Formula & Space group & System & Method & Remark & Result \\
\hline
EuSnN2 & P3m1 & (0001) plane strained biaxially by -0.8% & DFT-r2SCAN & doubtful: the average over energy may be far from the value at the Fermi level itself, and can even change the other way & DOS near E$_F$ (about ±0.2 eV) 0.651 states/eV per atom \\
Co$_2$NiO$_7$P & Cm & - & PBE+U & - & a 6.454 Å; b lattice parameter 8.002 Å; lattice parameter c 5.089 Å; lattice angle β of the conventional cell 108.6 deg \\
O$_2$SnZn & Cm & pressurized to 12 GPa & DFT (LDA) & - & enthalpy relative to the R$\bar{3}$m phase -98.78 meV atom⁻¹ \\
Fe$_2$PSbSe$_6$ & - & 2D form & revPBE & doubtful & E$_{vac}$ − E$_F$ 4.8 eV \\
YAgSTe & Pmm2 & +2% biaxial strain in the (001) plane & DFT-r2SCAN & - & longest Ag–X distance (X = first-shell neighbor) 2.935 Å; strain along the (001) plane normal -1.846 % \\
GaAl3O6 & R3 & +1.8% shear strain between [11-20] and [0001] & DFT-PBEsol & doubtful & m$_h$* (harmonic average over directions) 1.727 m_0 \\
BeMg$_3$O$_4$ & P3m1 & - & DFT-PBEsol & - & a 3.161 Å; lattice parameter c 9.891 Å; density 2.832 g/cc; ⟨d$_{NN}$⟩ 1.840 Å \\
Zr2Ti2CoPt & C2/m & +2% biaxial strain in the (100) plane & DFT-PBEsol & - & a 8.619 Å; b lattice parameter 5.407 Å; lattice parameter c 5.379 Å; density 8.746 g/cc; ⟨d$_{NN}$⟩ 2.660 Å; minimum first-shell coordination distance d$_{min}$ of Co 2.544 Å \\